NbZn2 [I4/mmm] by DFT-r2SCAN → calculated density 8.184 g/cm^3, avg. NN distance rNN 2.673 Å, a 2.864 Å, c-axis lattice parameter 11.07 Å, average distance from the Zn site to its 12 nearest neighbors 2.759 Å
GePtO4 [P2/m] by DFT-PBEsol → calculated density 9.072 g/cm^3, avg. NN distance rNN 1.920 Å, a 4.415 Å, unit-cell parameter b 3.035 Å, c-axis lattice parameter 4.532 Å, β angle of the conventional unit cell 90.17 deg
RbLi2As [R3m] by DFT-PBEsol → calculated density 2.719 g/cm^3, avg. NN distance rNN 2.727 Å, a 4.474 Å, c-axis lattice parameter 18.42 Å, average distance from the As site to its 6 nearest neighbors 2.604 Å
CdSiGeO5 [C2/c] by DFT-HSE06 → calculated density 5.733 g/cm^3, avg. NN distance rNN 1.808 Å, a 6.481 Å, unit-cell parameter b 8.499 Å, c-axis lattice parameter 6.760 Å, β angle of the conventional unit cell 114.2 deg
AlInS2Se [Cc] by DFT-r2SCAN → calculated density 3.410 g/cm^3, avg. NN distance rNN 2.336 Å, a 10.20 Å, unit-cell parameter b 10.01 Å, c-axis lattice parameter 7.165 Å, β angle of the conventional unit cell 130.7 deg
MgTiN2 [Pmmn] by DFT-PBEsol → calculated density 3.517 g/cm^3, avg. NN distance rNN 1.926 Å, a 3.347 Å, unit-cell parameter b 3.823 Å, c-axis lattice parameter 7.393 Å, average first-shell bond length around the Mg site 2.045 Å
Be2ZnCd3Te6 [P1] by DFT-PBEsol → calculated density 5.764 g/cm^3, avg. NN distance rNN 2.541 Å, a 7.398 Å, unit-cell parameter b 7.445 Å, c-axis lattice parameter 7.517 Å, mean bond length at the Cd site for 4-fold coordination 2.795 Å
HfPd2Si [P63/mmc] by DFT-r2SCAN → calculated density 10.72 g/cm^3, avg. NN distance rNN 2.597 Å, a 4.196 Å, c-axis lattice parameter 8.521 Å, average distance from the Si site to its 6 nearest neighbors 2.531 Å
Cd2AuAg6Zn3 [C2/m] by DFT-r2SCAN → calculated density 10.30 g/cm^3, avg. NN distance rNN 2.831 Å, a 9.973 Å, unit-cell parameter b 5.759 Å, c-axis lattice parameter 7.106 Å, β angle of the conventional unit cell 90.01 deg
TaFePtPd [I-4m2] by DFT-r2SCAN → calculated density 15.11 g/cm^3, avg. NN distance rNN 2.727 Å, a 3.856 Å, c-axis lattice parameter 7.958 Å, average distance from the Ta site to its 12 nearest neighbors 2.756 Å
ZrTi2Cu [P4/mmm] by DFT-r2SCAN → calculated density 6.052 g/cm^3, avg. NN distance rNN 2.764 Å, a 3.037 Å, c-axis lattice parameter 7.455 Å, average distance from the Cu site to its 8 nearest neighbors 2.677 Å
BaHfTe3 [R-3c] by DFT-HSE06 → calculated density 6.649 g/cm^3, avg. NN distance rNN 2.973 Å, a 8.052 Å, c-axis lattice parameter 18.65 Å, average distance from the Te site to its 2 nearest neighbors 2.862 Å
Sr4Cd3AgIn4 [Pm] by DFT-r2SCAN → calculated density 6.019 g/cm^3, avg. NN distance rNN 3.077 Å, a 7.983 Å, unit-cell parameter b 5.009 Å, c-axis lattice parameter 8.659 Å, β angle of the conventional unit cell 90.55 deg
RbK2Cl3 [P-3m1] by DFT-HSE06 → calculated density 2.228 g/cm^3, avg. NN distance rNN 3.208 Å, a 4.559 Å, c-axis lattice parameter 11.18 Å, average distance from the Cl site to its 6 nearest neighbors 3.226 Å
Ta3Ge2Sn [P3m1] by DFT-r2SCAN → calculated density 10.56 g/cm^3, avg. NN distance rNN 2.703 Å, a 4.384 Å, c-axis lattice parameter 15.24 Å, average distance from the Ta site to its 4 nearest neighbors 2.721 Å
Nb5TaC3N3 [P3m1] by DFT-r2SCAN → calculated density 9.191 g/cm^3, avg. NN distance rNN 2.211 Å, a 3.029 Å, c-axis lattice parameter 16.46 Å, average distance from the Ta site to its 6 nearest neighbors 2.214 Å